DFT results

- rutile NiF₂ (P4₂/mnm, #136), Cl_F, substituted fraction x = 1/16: GGA-PBEsol substitution energy 2.1 eV
- Hf₂TiSi₂ (P4/mbm, #127): HSE06 hybrid DFT volume 17 Å³ per atom
- MoAlSb (I4mm): DFT-LDA density of states within about 0.2 eV of the Fermi level 0.128 states/eV per atom
- Pb₂HgS₃ (C2/m, #12): PET-OMat-S (machine-learned potential) volume 26 Å³ per atom
- UPt₂Sn (P6₃/mmc, #194): rMS-RPBEl density of states within about 0.4 eV of the Fermi level 1.569 states/eV per atom, spin polarisation near the Fermi level 41.28 %, largest spin moment on one atom 1.269 μB
- Fr₅CuO₂Po (P4/mmm, #123): r2SCAN meta-GGA lattice constant a 6.140 Å, lattice constant c 9.748 Å
- Pd7Al (Fm-3m): mBEEF density of states within about 0.4 eV of the Fermi level 1.102 states/eV per atom
- HfPt2S6 (R-3), Bi substituting for Hf, 1 in 4: HSE06+D3(BJ) calculated gap between filled and empty levels 0.478 eV, largest spin moment on one atom 0.110 μB
- CrSeBr (P3m1, #156): DFT-LDA (remark: doubtful) mean electron effective mass 1.47 electron masses
- MnPdGa₂(110) slab (P4/mmm, #123), film thickness 3.9 Å: GGA-PBEsol surface energy 1.4 J/m²
- ZrIn₆ (Fm3̄m, #225), Heᵢ⁰, 28-atom supercell: TASK density of states within about 0.4 eV of the Fermi level 0.467 states/eV per atom
- Ba₂Pd₆AlB (C2/m, #12), V_Pd⁰, 30-atom supercell: HSEsol density of states within about 0.4 eV of the Fermi level 0.320 states/eV per atom
- Al₂BP₃, thin film exposing the (100) face, thickness ≈ 7 Å, indices referred to the ordered cell, N substituted for the outermost P: DFT-LDA ionization potential 4.9 eV
- ZrTi2V2N5 (I4/mmm), (110) surface, 8.5 Å film: optB88-vdW density of states within about 0.2 eV of the Fermi level 0.589 states/eV per atom
- ZnN₆ (P1, #1), Clᵢ⁰, 28-atom cell, Zn-rich growth conditions: GGA-PBEsol formation energy 1.0 eV
- Pt3Ni2Au (P4/mmm), (110) surface, 7.7 Å film: r2SCAN meta-GGA density of states within about 0.2 eV of the Fermi level 0.904 states/eV per atom, spin polarisation near the Fermi level -48.13 %, largest spin moment on one atom 1.067 μB
- MgZrO₃(112̄0) slab (R3̄, #148), film thickness 5.3 Å: HISS calculated band gap 6.4 eV
- Ti4AlSiC2 (P-6m2): GGA-PBEsol density of states within about 0.2 eV of the Fermi level 0.384 states/eV per atom, shear modulus (Hill average) 123.9 GPa, Young's modulus (Hill average) 295.2 GPa, elastic constant C11 316.6 GPa, elastic constant C12 71.42 GPa, elastic constant C13 87.93 GPa
- VPd₃(0001) slab (P6₃/mmc, #194), film thickness 8.8 Å: SevenNet-l3i5 (machine-learned potential) surface energy 1.1 J/m²
- Mg₃Ni₂PdGa₃ (P6̄, #174): SevenNet-0 (machine-learned potential) (remark: doubtful: it relaxed to a cell whose proportions differ from the given one's by over 8%) bulk modulus 86 GPa
- TaNb3As2P2 (C2), neutral As vacancy (site 2 of 2), 32-atom cell: GGA-PBEsol density of states within about 0.4 eV of the Fermi level 0.381 states/eV per atom
- SrRh₂B₂N (I4/mmm, #139), V_B⁰, 30-atom supercell: GGA-PBEsol density of states within about 0.4 eV of the Fermi level 0.499 states/eV per atom
- LaRhPdSi₂ (I4̄m2, #119), V_Pd⁰, 25-atom simulation cell, with respect to the elemental phases: GGA-PBEsol formation energy 2.1 eV
- HfTi₅In₆ (Immm, #71), V_In⁰ (next to 1 Hf, 4 In and 7 Ti), 36-atom simulation cell, with respect to the elemental phases: r2SCAN meta-GGA formation energy 2.4 eV